Simulation summary

Calculations on a Ba12FeSi3S20(100) slab in Pm (S termination above 2 Ba, from the bulk band edges) with r2SCAN+rVV10 yield an electron affinity of 4.4 eV.